Calculated properties

MACE-MPA-0+D3(BJ) (machine-learned potential) gives ordered HfSe1.5Te0.5 (Cm) (P3m1 configuration) an average volume per atom of 25.2 A^3/atom.
DFT (PBEsol) gives ordered In0.25Ga0.75N (Cm) a shortest Ga nearest-neighbour distance of 1.920 Å and a maximum distance from Ga to its first-shell neighbors of 2.016 Å.
DFT (PBEsol) predicts that GaAl4As5 (Cm) has a calculated bandgap energy of 1.34 eV.
r2SCAN+rVV10 gives SnSi2O6 (C2) (fixed TiSi2O6 cell) a conduction-band effective mass of 0.56 m_0.
revPBE gives Ni2PdSn (F-43m) (fixed Ni2CuSn cell) a net magnetization of 0.00 μB per atom.
DFT (PBEsol) predicts that Mn2FeNi (P4mm) (+3% strain applied along the [100] axis) (remark: doubtful) has a net magnetization of 0.58 μB per atom.
DFT (PBE) predicts that RuNi3Si8 (Cmmm) has a ΔH_f of -0.36 eV per atom.
DFT (PBEsol) gives tetragonal tin monoxide (P4/nmm starting geometry) an electronic DOS in a window of about ±0.4 eV centered on the Fermi energy of 0.046 states/eV per atom.
SevenNet-l3i5 (machine-learned potential) gives CsW3O9 (P6/mmm) (-1% uniaxial strain along [0001]) an average volume per atom of 14.6 A^3/atom.
SevenNet-0 (machine-learned potential) predicts that PtNiSi2 (Pmn2_1) (+1% strain applied along the [010] axis) has an energy relative to the unstrained structure of 0.395 meV per atom and a σ_uniaxial (tensile > 0) of 0.921 GPa.
DFT (PBEsol) gives LiAlO2 (lithium aluminum oxide) (P3m1) a calculated bandgap energy of 1.84 eV.
DFT (PBEsol) gives FePO4 (Cmcm) (-1% biaxial strain in the (001) plane) (remark: doubtful: the average over energy may be far from the value at the Fermi level itself, and can even change the other way) an electronic DOS in a window of about ±0.4 eV centered on the Fermi energy of 0.261 states/eV per atom and a spin polarization P close to the Fermi level of -18.48 %.
DFT (PBE) predicts that Ti3VSi4 (Pm) (at 20 GPa) has an electronic DOS in a window of about ±0.2 eV centered on the Fermi energy of 0.487 states/eV per atom.
PET-MAD-S 1.6 (machine-learned potential) gives SnGe2S3 (P-3m1) an elastic constant C44 of 52.23 GPa.
DFT (PBEsol) gives ordered Mg0.5Zn0.5O (R3m) a B_0 of 133 GPa.
DFT (PBE) gives Ni2PCl (P-4m2) (under biaxial strain of +3% in the (001) plane) a softest optical mode frequency at q = 0 (negative if unstable) of 110.5 cm⁻¹.